DFT results

Calculations on WSeTe (space group P-3m1, no. 164) with HSE yield a calculated smallest direct gap of 1.746 eV. Calculations on lanthanum lutetium oxide (space group R-3c, no. 167) with GGA-PBEsol (remark: doubtful) yield a calculated smallest direct gap of 4.457 eV. Measurements on LaLuO3 (perovskite, Pnma) find an optical gap of 5.6 eV. With PW91, we obtain for strontium titanium trioxide (space group Amm2, no. 38) a calculated smallest direct gap of 2.340 eV. Experimentally, SrTiO3 (Pm-3m) has a smallest direct gap of 3.74 eV (photoelectrolysis quantum efficiency). Calculations on SnSiC2 (space group R3m, no. 160) (ε_biax = +1.6% in the (0001) plane) with PBE0@PBE yield a calculated smallest direct gap of 3.727 eV.